First-principles data

1. amorphous InZnO_x (In/Zn = 1/5), O atom (bonded to 4 Zn; 1.67 Å from the defect) at interstitial H (charge +1; as a hydroxyl; nearest metals Zn at 2.3 Å, Zn at 2.4 Å, Zn at 2.5 Å, Zn at 2.5 Å and Zn at 2.8 Å): r2SCAN (remark: such values missed their lab check; a learned potential made the glass) ¹⁷O quadrupolar coupling constant C_Q 2.87 MHz, EFG asymmetry parameter η 0.86